Within PBEsol+DMFT, cubic CoLi7 intermetallic (space group Fm-3m, #225) (remark: not the ground state) is found to have a maximum long-time d-shell magnetic moment in the paramagnetic phase of 1.446 Bohr magnetons, a largest instantaneous d-shell magnetic moment of 1.748 Bohr magnetons and a quasiparticle mass enhancement of 4.610.
tetragonal La2PdMgSb2O2 (space group P-4m2, #115) was studied in PBEsol+DMFT, where its maximum long-time d-shell magnetic moment in the paramagnetic phase equals 0.022 Bohr magnetons, its largest instantaneous d-shell magnetic moment equals 0.636 Bohr magnetons and its quasiparticle mass enhancement equals 1.011.
trigonal MoSiO2 (space group P3m1, #156) was studied in PBEsol+DMFT, where its maximum long-time d-shell magnetic moment in the paramagnetic phase equals 0.102 Bohr magnetons, its largest instantaneous d-shell magnetic moment equals 1.626 Bohr magnetons and its quasiparticle mass enhancement equals 1.103.
orthorhombic MnFe3PtCo intermetallic (space group Pmm2, #25) was studied in PBEsol+DMFT, where its maximum long-time d-shell magnetic moment in the paramagnetic phase equals 1.733 Bohr magnetons, its largest instantaneous d-shell magnetic moment equals 2.503 Bohr magnetons and its quasiparticle mass enhancement equals 2.913.
TiAl2 (space group Cmmm) (+1.5% biaxial strain in the (100) plane) was studied in PBEsol+DMFT, where its maximum long-time d-shell magnetic moment in the paramagnetic phase equals 0.127 Bohr magnetons, its largest instantaneous d-shell magnetic moment equals 1.650 Bohr magnetons and its quasiparticle mass enhancement equals 1.154.
Within PBEsol+DMFT, hexagonal LuNi5 intermetallic (space group P6/mmm, #191) (uniaxial [0001] strain of +1%) is found to have a maximum long-time d-shell magnetic moment in the paramagnetic phase of 0.181 Bohr magnetons, a largest instantaneous d-shell magnetic moment of 1.033 Bohr magnetons and a quasiparticle mass enhancement of 1.769.
orthorhombic Zr2TaVGe2 (zirconium tantalum vanadium germanide) (space group Immm, #71) was studied in PBEsol+DMFT, where its maximum long-time d-shell magnetic moment in the paramagnetic phase equals 0.220 Bohr magnetons, its largest instantaneous d-shell magnetic moment equals 1.826 Bohr magnetons and its quasiparticle mass enhancement equals 1.112.
Within PBEsol+DMFT, Hf9Ta2NbO3 (space group P-3m1) (-2.25% uniaxial strain along [0001]) is found to have a maximum long-time d-shell magnetic moment in the paramagnetic phase of 0.140 Bohr magnetons, a largest instantaneous d-shell magnetic moment of 1.746 Bohr magnetons and a quasiparticle mass enhancement of 1.018.
Within PBEsol+DMFT, rhombohedral Y4PdAu2Zn intermetallic (space group R-3m, #166) (uniaxial [11-20] strain of +2%) is found to have a maximum long-time d-shell magnetic moment in the paramagnetic phase of 0.019 Bohr magnetons, a largest instantaneous d-shell magnetic moment of 0.729 Bohr magnetons and a quasiparticle mass enhancement of 1.001.
Within PBEsol+DMFT, CoAu2NiIn (space group P3m1) is found to have a maximum long-time d-shell magnetic moment in the paramagnetic phase of 1.106 Bohr magnetons, a largest instantaneous d-shell magnetic moment of 1.641 Bohr magnetons and a quasiparticle mass enhancement of 3.275.
cubic CoMn7 intermetallic (space group Fm-3m, #225) was studied in PBEsol+DMFT (remark: not the ground state), where its maximum long-time d-shell magnetic moment in the paramagnetic phase equals 0.658 Bohr magnetons, its largest instantaneous d-shell magnetic moment equals 2.121 Bohr magnetons and its quasiparticle mass enhancement equals 1.789.
monoclinic FeZn6Ga6 intermetallic (space group C2/m, #12) was studied in PBEsol+DMFT, where its maximum long-time d-shell magnetic moment in the paramagnetic phase equals 0.752 Bohr magnetons, its largest instantaneous d-shell magnetic moment equals 1.846 Bohr magnetons and its quasiparticle mass enhancement equals 1.416.
Co4Ga3Ge (space group R-3m) was studied in PBEsol+DMFT, where its maximum long-time d-shell magnetic moment in the paramagnetic phase equals 0.322 Bohr magnetons, its largest instantaneous d-shell magnetic moment equals 1.377 Bohr magnetons and its quasiparticle mass enhancement equals 1.616.
Within PBEsol+DMFT, Ba3Mn2O3S4 (space group P63) is found to have a maximum long-time d-shell magnetic moment in the paramagnetic phase of 4.021 Bohr magnetons and a largest instantaneous d-shell magnetic moment of 4.151 Bohr magnetons.
orthorhombic FeCoMn intermetallic (space group Pnma, #62) was studied in PBEsol+DMFT, where its maximum long-time d-shell magnetic moment in the paramagnetic phase equals 0.391 Bohr magnetons, its largest instantaneous d-shell magnetic moment equals 2.093 Bohr magnetons and its quasiparticle mass enhancement equals 1.537.
Within PBEsol+DMFT, HfVSe2Te2 (space group P3m1) is found to have a maximum long-time d-shell magnetic moment in the paramagnetic phase of 1.428 Bohr magnetons, a largest instantaneous d-shell magnetic moment of 2.229 Bohr magnetons and a quasiparticle mass enhancement of 2.334.